1. Sr2BaO3 (C2/m): r2SCAN+D4 enthalpy of formation -2.93 eV per atom
2. ordered Sn0.6Ge0.4 (Imm2), uniaxial strain ∥ [001]: -1.5%: OFR2 DOS within ~0.2 eV of E_F 0.067 states/eV per atom
3. Pb5HgSe6 (C2/m), -1.5% biaxial strain in the (001) plane: PET-OMAD-S (machine-learned potential) ΔE vs. the undeformed cell 1.972 meV per atom, mean biaxial stress (tension positive) -0.796 GPa
4. AgAuTi2 (Pmm2): PBEsol volume 16.4 Å³/atom
5. Pb2NbTaO6 (P4/mmm), at 4 GPa: HSE06 DOS within ~0.2 eV of E_F 0.274 states/eV per atom
6. CdSbO2F (P21/m): vdW-DF2 calculated minimum direct band gap 2.275 eV
7. MnCs2I6 (Fm-3m): PBEsol ν (Hill average) 0.304, speed of sound (longitudinal, polycrystalline) 1.915 km/s, v_t (polycrystal) 1.017 km/s, Debye temperature from elastic wave velocities 99.83 K
8. Co6TiGe6 (P6/mmm), uniaxial strain ∥ [0001]: -0.75%: PBEsol DOS within ~0.4 eV of E_F 0.753 states/eV per atom, ΔE vs. the undeformed cell 0.731 meV per atom, σ (uniaxial, tension positive) -2.707 GPa